Computed values

PBE+D3(BJ) gives MoReS$_{3}$Se (P3m1) (+1.5% (0001) biaxial strain) a lattice constant a of 3.182 Å, a lattice constant c of 12.20 Å, a density of 7.099 g/cm³, a mean distance to the nearest neighbour of 2.422 Å, a shortest distance from S to its first shell of neighbours of 2.367 Å and a longest distance from S to its first shell of neighbours of 2.410 Å.
PBE0@PBE gives GeSi$_{2}$O$_{6}$ (C222) (under uniaxial strain of +1% in the [001] direction) a calculated band gap of 6.95 eV.
PBE+D3(BJ) predicts that VSn2S6 (P-3m1) has a calculated band gap of 0.00 eV.
DFT (LDA) predicts that Pb4SnS3Te2 (I4mm) (-1.5% biaxial strain in the (001) plane) has a volume of 27.3 Å³ per atom.